{"formula": "(010) wolframite-type MgMoO₄ surface", "case": "film thickness 5.7 Å", "xc": "WC", "ionization energy [eV]": 6.81}
{"formula": "ZnMoF6", "sg": "R-3", "case": "(11-20) surface, 10.4 Å film", "xc": "r2SCAN", "largest spin moment on one atom [μB]": 1.272}
{"formula": "LaSeF", "sg": "P63/mmc", "case": "(11-20) surface, 6.3 Å film", "xc": "r2SCAN", "electron affinity [eV]": 2.55}
{"formula": "Y3ScAl4", "sg": "P4/mmm", "case": "Sn substituting for Al (8-fold site), 1 in 16", "xc": "PBEsol", "density of states within about 0.4 eV of the Fermi level [states/eV per atom]": 0.544}
{"formula": "(100) SrPt₂CuGa surface", "sg": "I4̄m2", "case": "film thickness 4.2 Å", "xc": "HSE06", "calculated band gap [eV]": 0.00}
{"formula": "Pd₅In₆", "sg": "C2/m", "case": "neutral point defect V_In (13-fold site), supercell size: 33 atoms, chemical potential limit: Pd-rich", "xc": "r2SCAN", "formation energy [eV]": 0.34}
{"formula": "CoRh₃Cu₄Al₈", "sg": "Imm2", "xc": "PET-OMat-S (machine-learned potential)", "volume [Å³ per atom]": 13.3}
{"formula": "Pd6CuGa5", "sg": "P2/m", "case": "(001) surface, 18.4 Å film", "xc": "PBEsol", "surface energy [J/m²]": 1.09}